Simulation summary

compound & system & method & remark & share of the mode's kinetic energy (on the defect's B) & share of the mode's kinetic energy (on an O 1.53 Å from the defect's B, the higher in share of 2 such) & share of the mode's kinetic energy (on an O 1.53 Å from the defect's B, the lower in share of 2 such) & share of the mode's kinetic energy (on an O 1.60 Å from the defect's B) & share of the mode's kinetic energy (on a Mg 2.54 Å from the defect's B, the higher in share of 2 such) & share of the mode's kinetic energy (on a Mg 2.54 Å from the defect's B, the lower in share of 2 such) \\
\hline
B1 magnesia & $\mathrm{B_{Mg}}$-$\mathrm{Na_{Mg}}$ associate, charge -1, Cs symmetry, local vibrational mode: the 3rd highest of 3 & DFT (r2SCAN) & may lie within the host's longitudinal optical band & 0.46 & 0.07 & 0.07 & 0.05 & 0.03 & 0.03 \\